r2SCAN+D3(BJ) predicts that monoclinic BrInTe (No. 12) has a calculated electronic band gap of 1.20 eV.